{"compound": "MnCr2Se4", "space_group": "C2/m, no. 12", "method": "r²SCAN", "E_f [eV atom⁻¹]": -0.87}